HSE06-D3(BJ)//r²SCAN+rVV10 gives the reaction Zr(PMe3)* + PMe3(g) → Zr(PMe3)2* at the added Zr atom (originally bonded to 6 F) on β-ZrF4(100) with one added ZrF4 unit (A = 1.54 nm² per surface cell) (remark: not checked against measurements; a state may be metastable) a reaction energy of ligand uptake of -1.24 eV.
HSE06 hybrid DFT predicts that O on N's site next to a vacancy of N in wurtzite AlN in P63mc (charge +1, spin 1/2, about Cs symmetry, nucleus: N with 4 Al at 1.88 to 1.89 Å, 4.75 Å from the atom with the most spin, mean of 2 alike) has an isotropic ¹⁴N hfcc of 12.1 MHz, an axial part b of the ¹⁴N hyperfine interaction (A∥ = a_iso + 2b) of 1.49 MHz, an e²Qq/h (¹⁴N) of 0.20 MHz, an asymmetry of the EFG tensor of 0.46, a spin density integrated over the atom's Voronoi cell of 0.033 electrons and a s contribution to the site's PAW-sphere spin magnetisation of 0.004 electrons.
HSE06 + one-dimensional multiphonon theory gives Co_Ga in monoclinic IGZO in #10 (no cation disorder, net spin moment per supercell 4 μB in charge state 0 and 3 μB in charge state -1) (remark: other routes probably dominate; such values missed their lab check badly, and real capture can be far faster) a σn (direct multiphonon, 300 K, q = 0) of 2.5e-18 cm², a σn (direct multiphonon, 150 K, q = 0) of 4.1e-18 cm², a σn (direct multiphonon, 450 K, q = 0) of 1.8e-18 cm², a Cn (300 K, direct multiphonon capture, defect charge q = 0 before capture) of 5.9e-11 cm³/s, an apparent activation energy for thermally activated electron capture, from σn(T) near 300 K, capture at charge 0 of -0.02 eV and a direct non-radiative multiphonon capture cross-section for holes at 300 K, defect initially in charge state -1 of 8.2e-18 cm².
transition-state theory on rev-vdW-DF2//r²SCAN+rVV10 gives the reaction HfCp(NMe2)3 → C11H22HfN3* + H* (by C-H scission; HfCp(NMe2)3 = (cyclopentadienyl)tris(dimethylamido)hafnium) at a full inhibitor layer of butanal (bound by butanal → C4H7O* + ½ H2; 3.8 per nm²) on bare (0001) face of ruthenium (1.57 nm² slab cell, gas phase at 10 Pa) (remark: not checked against measurements; a product has no bond to the surface, and might desorb; an unconfirmed saddle; with estimated vibrations) a log kb (base 10, backward reaction, s⁻¹) at 250 °C of 7.0.
ωB97M-V//ωB97X-D3(BJ) gives the gas-phase conversion of SiCl4 to SiCl3N(CH3)2 via protonolysis by HN(CH3)2 with release of HCl an Eckart tunnelling correction κ for the highest-energy TS at 100 °C of 1, an Eckart tunnelling correction κ for the highest-energy TS at 200 °C of 1, an Eckart tunnelling correction κ for the highest-energy TS at 300 °C of 1 and an Eckart tunnelling correction κ for the highest-energy TS at 400 °C of 1.
r²SCAN+rVV10//rev-vdW-DF2 predicts that the reaction AlCl* → Al* + Cl* on Al/Ni-terminated NiAl(110) precovered with 10.7 O per nm² (0.94 nm² cell) (remark: the same calculation in rev-vdW-DF2 missed its lab check on clean surfaces' barriers; the surface itself rearranges; any barrier to entering the layer is left out; only an estimate, as no saddle converged) has a transition-state energy relative to the gas-phase reactant of -3.25 eV.
B3LYP-D4/C-PCM gives the second transition state in the aqueous cleavage of the Si-O bond of SiF3-OSi(OH)3 (a cluster model of SiO2) by two HF (3 further explicit waters, etchant at 1 mol/L, its parts already together, associative path; at this point: Si-F forms and H transfer) a Si(central)–O(leaving) bond length of 1.684 Å, a magnitude of the unstable-mode frequency of 71 cm⁻¹, an internuclear distance of the nascent Si–F bond of 2.222 Å and an angle θ between the incipient bond and the bond to the leaving group (LG) of 82 °.
PBE0-D3(BJ) gives gaseous Co(Me-amd)2 (Me-amd: N,N'-dimethylacetamidinato) (remark: a ground state's spin is unsure) a smallest Co-N interatomic distance, central atom to ligand of 2.016 Å, a maximum Co-N distance between the central atom and its ligands of 2.020 Å, an intrinsic atomic orbital (IAO) charge of the central Co atom of 1.20 e and a QTAIM atomic charge q(Co) at the central atom of 1.23 e.
a collision-limit estimate on r²SCAN-D4//PBE0-D3(BJ) with Lindemann falloff predicts that the gas-phase reaction Al(C2H5)Br2 → AlBr2 + C2H5 (remark: not checked against measurements) has an upper bound on the rate constant as log10(k/s⁻¹), 300 °C, 100 Pa N2 of -7.2.
DFT (PBEsol) gives antipolar orthorhombic (Pbca) ZrO2 with Gd on 6.25% of the cation sites and compensating vacancies on 1.56% of the O sites (clamped to the polar phase's (111) plane at -2% biaxial strain, in its own lowest orientation, one quasi-random Zr30Gd2O63 cell) (remark: not checked against measurements) a smallest of the three pseudocubic lattice parameters of 5.011 Å, an intermediate pseudocubic lattice parameter of 5.071 Å and a longest edge of the pseudocubic cell of 5.223 Å.
ωB97X-D3(BJ) gives the gas-phase conversion of TiI4 to Ti(CH3O)I3 via protonolysis by CH3OH with release of HI a length of the reacting Ti–I bond in the first reactant of 2.49 Å, a Mayer's bond order for the reacting titanium-iodine bond in the first-listed reactant of 1.33, a Ti Hirshfeld charge (first reactant) of 0.17 e, a bond distance d(H–O) (reactant 2, reacting bond) of 0.96 Å and a second-reactant Mayer bond order for the H–O bond that undergoes reaction of 0.98.
transition-state theory on optB88-vdW//r²SCAN+rVV10 gives the reaction PhNMe2 → C8H10N* + H* (by C-H scission; PhNMe2 = N,N-dimethylaniline) on bare W(110) (1.13 nm² cell, gas at 10 Pa) (remark: r2SCAN+rVV10 missed its lab check on sticking probabilities) an activation energy for reaction out of the adsorbed state from the Arrhenius equation at 250 °C of 0.76 eV, a log10 of the first-order rate constant for reaction of the adsorbed species, in s⁻¹, at 250 °C of 5.8, a log kb (base 10, backward reaction, s⁻¹) at 250 °C of -0.4 and a lg of the reactive collision probability at the surface at 250 °C of 0.0.